one CH4 molecule on free-standing monolayer h-BN with a ten-atom hole (two fused rings) whose 8 rim atoms each carry one H (permeation TS, relaxed defect asymmetric about the sheet plane, one side designated upper) was studied in r2SCAN+rVV10, where its longest C-H bond length in the molecule equals 1.092 Å, its pore expansion (mean in-plane displacement of the nearest atoms away from the guest) equals 0.12 Å, its largest shift in position of a sheet atom equals 1.51 Å, its energy cost of deforming the sheet equals 0.27 eV and its total magnetic moment equals 0.00 μB.